Computed values

When Ca2CoAlO6 in No. 12 (keeping the Ca2IrAlO6 lattice) is calculated with PBEsol+DMFT, the largest persistent d-electron local moment in the paramagnet is 1.941 μB and the maximum instantaneous local moment of a d shell is 2.317 μB.

We ran PBEsol+DMFT on VAu in No. 123 (uniaxial strain ε = -3% along [001]) and found that its largest persistent d-electron local moment in the paramagnet is 1.347 μB, its maximum instantaneous local moment of a d shell is 2.349 μB and its quasiparticle mass renormalisation is 2.369.

We ran PBEsol+DMFT on Ti4Te5S3 in Cm and found that its largest persistent d-electron local moment in the paramagnet is 0.118 μB, its maximum instantaneous local moment of a d shell is 1.551 μB and its quasiparticle mass renormalisation is 1.137.

We ran PBEsol+DMFT on Na2AlNiO4 in No. 10 (remark: not the ground state) and found that its largest persistent d-electron local moment in the paramagnet is 0.964 μB, its maximum instantaneous local moment of a d shell is 1.376 μB and its quasiparticle mass renormalisation is 3.563.

We ran PBEsol+DMFT on Ti3Cu4SiGe in P-6 (on the lattice of Hf3Cu4SiGe) and found that its largest persistent d-electron local moment in the paramagnet is 0.203 μB, its maximum instantaneous local moment of a d shell is 1.671 μB and its quasiparticle mass renormalisation is 1.207.

When CrAl in Fd-3m (+3% biaxial strain in the (110) plane, other dimensions held) is calculated with PBEsol+DMFT, the largest persistent d-electron local moment in the paramagnet is 0.222 μB, the maximum instantaneous local moment of a d shell is 2.049 μB and the quasiparticle mass renormalisation is 1.353.

When ScCr2AlO6 in No. 146 (uniaxial strain ε = +0.8% along [0001]) is calculated with PBEsol+DMFT, the largest persistent d-electron local moment in the paramagnet is 2.914 μB and the maximum instantaneous local moment of a d shell is 3.059 μB.

We ran PBEsol+DMFT on Nb2MoCo in No. 123 and found that its largest persistent d-electron local moment in the paramagnet is 0.651 μB, its maximum instantaneous local moment of a d shell is 1.736 μB and its quasiparticle mass renormalisation is 1.674.

When LaPtPdIn2 in P4/nmm is calculated with PBEsol+DMFT, the largest persistent d-electron local moment in the paramagnet is 0.020 μB, the maximum instantaneous local moment of a d shell is 0.679 μB and the quasiparticle mass renormalisation is 1.005.

We ran PBEsol+DMFT on Mn2Ir in No. 227 and found that its largest persistent d-electron local moment in the paramagnet is 0.993 μB, its maximum instantaneous local moment of a d shell is 2.182 μB and its quasiparticle mass renormalisation is 2.252.

We ran PBEsol+DMFT on MnAg2 in No. 12 (+1.5% biaxial strain parallel to (010), zero out-of-plane strain) and found that its largest persistent d-electron local moment in the paramagnet is 3.826 μB and its maximum instantaneous local moment of a d shell is 3.900 μB.

When MnTeS2 in No. 166 (+2% isotropic strain within the (0001) plane) is calculated with PBEsol+DMFT, the largest persistent d-electron local moment in the paramagnet is 2.687 μB and the maximum instantaneous local moment of a d shell is 3.039 μB.

We ran PBEsol+DMFT on LaCuO3 in No. 167 and found that its largest persistent d-electron local moment in the paramagnet is 0.102 μB, its maximum instantaneous local moment of a d shell is 0.941 μB and its quasiparticle mass renormalisation is 1.317.

When TiPt2CoGe2 in No. 187 (at 3 gigapascals) is calculated with PBEsol+DMFT, the largest persistent d-electron local moment in the paramagnet is 0.405 μB, the maximum instantaneous local moment of a d shell is 1.655 μB and the quasiparticle mass renormalisation is 1.371.

We ran PBEsol+DMFT on Cu6ZnO8 in No. 225 (uniaxial strain ε = -1% along [111]) and found that its largest persistent d-electron local moment in the paramagnet is 0.389 μB, its maximum instantaneous local moment of a d shell is 0.882 μB and its quasiparticle mass renormalisation is 2.868.

We ran PBEsol+DMFT on copper(II) hexafluorosilicate in No. 2 (keeping the CuGeF6 lattice) and found that its largest persistent d-electron local moment in the paramagnet is 0.972 μB and its maximum instantaneous local moment of a d shell is 0.986 μB.

We ran PBEsol+DMFT on chromium titanium aluminum carbide in No. 194 (at 10 gigapascals) and found that its largest persistent d-electron local moment in the paramagnet is 0.439 μB, its maximum instantaneous local moment of a d shell is 1.934 μB and its quasiparticle mass renormalisation is 1.420.

When Mg7MnO8 in No. 123 (uniaxial [110] strain of +1%, laterally clamped) is calculated with PBEsol+DMFT, the largest persistent d-electron local moment in the paramagnet is 4.820 μB and the maximum instantaneous local moment of a d shell is 4.837 μB.

We ran PBEsol+DMFT on SrMnSO6 in P312 and found that its largest persistent d-electron local moment in the paramagnet is 2.963 μB and its maximum instantaneous local moment of a d shell is 3.165 μB.

When Mo6Co in No. 166 (at 1.5 gigapascals) is calculated with PBEsol+DMFT, the largest persistent d-electron local moment in the paramagnet is 0.988 μB, the maximum instantaneous local moment of a d shell is 1.760 μB and the quasiparticle mass renormalisation is 1.980.

We ran PBEsol+DMFT on CoGe2F6 in No. 2 (keeping the CrGe2F6 lattice) and found that its largest persistent d-electron local moment in the paramagnet is 2.931 μB and its maximum instantaneous local moment of a d shell is 2.943 μB.

When ZrMoSi in No. 189 is calculated with PBEsol+DMFT, the largest persistent d-electron local moment in the paramagnet is 0.273 μB, the maximum instantaneous local moment of a d shell is 1.778 μB and the quasiparticle mass renormalisation is 1.143.

We ran PBEsol+DMFT on Y3PdCd2 in No. 164 and found that its largest persistent d-electron local moment in the paramagnet is 0.011 μB, its maximum instantaneous local moment of a d shell is 0.732 μB and its quasiparticle mass renormalisation is 1.003.

When VPt7 in No. 225 (at 2 gigapascals) is calculated with PBEsol+DMFT, the largest persistent d-electron local moment in the paramagnet is 1.314 μB, the maximum instantaneous local moment of a d shell is 2.236 μB and the quasiparticle mass renormalisation is 1.426.

When A15 niobium-germanium in No. 223 (-1.5% isotropic strain within the (111) plane) is calculated with PBEsol+DMFT, the largest persistent d-electron local moment in the paramagnet is 0.140 μB, the maximum instantaneous local moment of a d shell is 1.726 μB and the quasiparticle mass renormalisation is 1.117.

We ran PBEsol+DMFT on Co4AgPd in No. 123 and found that its largest persistent d-electron local moment in the paramagnet is 1.297 μB, its maximum instantaneous local moment of a d shell is 1.774 μB and its quasiparticle mass renormalisation is 3.801.

We ran PBEsol+DMFT on NiGaGe2O6 in No. 146 (keeping the NiGaPb2O6 lattice) and found that its largest persistent d-electron local moment in the paramagnet is 1.935 μB and its maximum instantaneous local moment of a d shell is 1.956 μB.

When Mn6FeCo5 in No. 71 is calculated with PBEsol+DMFT, the largest persistent d-electron local moment in the paramagnet is 3.013 μB and the maximum instantaneous local moment of a d shell is 3.305 μB.

When Nb2Ru7Co3 in No. 6 is calculated with PBEsol+DMFT, the largest persistent d-electron local moment in the paramagnet is 0.444 μB, the maximum instantaneous local moment of a d shell is 1.726 μB and the quasiparticle mass renormalisation is 1.357.

When Ni3C in P6322 is calculated with PBEsol+DMFT, the largest persistent d-electron local moment in the paramagnet is 0.064 μB, the maximum instantaneous local moment of a d shell is 1.054 μB and the quasiparticle mass renormalisation is 1.390.

We ran PBEsol+DMFT on RbCr5S8 in C2/m (+1% biaxial strain in the (001) plane) and found that its largest persistent d-electron local moment in the paramagnet is 3.080 μB and its maximum instantaneous local moment of a d shell is 3.298 μB.

We ran PBEsol+DMFT on TiCl2 in Fmm2 and found that its largest persistent d-electron local moment in the paramagnet is 0.000 μB and its maximum instantaneous local moment of a d shell is 1.549 μB.